{"formula": "MgNaKF4", "sg": "#107", "case": "-3.6% biaxial strain in the (001) plane", "xc": "PBEsol", "mean electron mass [electron masses]": 0.57}
{"formula": "lead selenide", "case": "freestanding sheet", "xc": "PBEsol", "mean electron mass [electron masses]": 0.11}
{"formula": "Al2NP", "sg": "#187", "xc": "rVV10", "mean electron mass [electron masses]": 0.16}
{"formula": "SnBiSbTe4", "case": "sheet", "xc": "PBE", "mean electron mass [electron masses]": 0.11}
{"formula": "titanium dioxide", "sg": "#137", "experiment": "TiO2 (anatase, I41/amd): electron mass = 1 m_e (single crystal)", "xc": "PBE", "mean electron mass [electron masses]": 0.75}
{"formula": "Ga3InO6", "sg": "#8", "case": "-3% uniaxial strain along [100], other dimensions held", "xc": "GLLB-SC", "mean electron mass [electron masses]": 0.27}
{"formula": "α-silicon nitride", "experiment": "Si3N4 (amorphous): electron mass = 0.5 m_e (film, approximate value)", "xc": "r²SCAN", "mean electron mass [electron masses]": 0.68}
{"formula": "trigonal Se", "sg": "P3221", "case": "+1.6% biaxial strain in the (0001) plane", "xc": "PBE+D3(BJ)", "mean electron mass [electron masses]": 0.12}
{"formula": "KFeBr4", "sg": "P4/mmm", "xc": "r²SCAN", "remark": "doubtful", "mean electron mass [electron masses]": 2.56}
{"formula": "GaAl2InO6", "sg": "#146", "case": "+2% biaxial strain in the (0001) plane", "xc": "BLYP+D3(BJ)", "mean electron mass [electron masses]": 0.29}
{"formula": "Lu2YLaO6", "sg": "#6", "case": "-1% uniaxial strain along [100]", "xc": "revTPSS", "remark": "doubtful", "mean electron mass [electron masses]": 0.53}
{"formula": "Nb2TaCs3O9", "sg": "#8", "case": "on the lattice of Rb3TaNb2O9", "xc": "PBEsol", "mean electron mass [electron masses]": 0.70}
{"formula": "In3AlO6", "sg": "#148", "case": "R3 order with 12% unlike pairs", "xc": "LDA", "mean electron mass [electron masses]": 0.22}
{"formula": "C", "sg": "Fd-3m", "experiment": "electron mass = 0.386 m_e (diamond, single crystal, conductivity, time-resolved cyclotron resonance)", "xc": "GFN1-xTB (tight binding)", "mean electron mass [electron masses]": 0.37}
{"formula": "rhombohedral barium titanate", "case": "+1.6% biaxial strain in the (10-10) plane", "experiment": "BaTiO3 (P4mm): electron mass = 6.5 m_e (n-type)", "xc": "PBE", "mean electron mass [electron masses]": 1.09}
{"formula": "ZnMgSi2N4", "sg": "#4", "xc": "LDA", "mean electron mass [electron masses]": 0.36}